Simulation summary

1. bare Si(100), with buckled dimers (p(2×2)) versus amorphous Si2N2O with 1.7 NH2, 3.4 OH and 3.4 NH per nm², initial uptake of AsH3 with no inhibitor, precursor at 10 Pa: transition-state theory on HSE06-D3(BJ)//r²SCAN+rVV10 (no better than guessing on published processes) (remark: r2SCAN+rVV10 missed its lab check on sticking probabilities; first steps on ideal surfaces, not a film's selectivity; one patch of a glass that a learned potential made; the limits are for a further step that takes 1 s or no time; the slab has a lower form; this approach missed its lab check on selectivity) log10(uptake rate on bare Si / uptake rate on Si$_2$N$_2$O) at 500 °C (lower bound) 12.4, log10(uptake rate on bare Si / uptake rate on Si$_2$N$_2$O) at 600 °C (lower bound) 9.6, upper bound on log10 of the ratio of the uptake rate on bare Si to that on Si$_2$N$_2$O at 500 °C 14.6, upper bound on log10 of the ratio of the uptake rate on bare Si to that on Si$_2$N$_2$O at 600 °C 14.5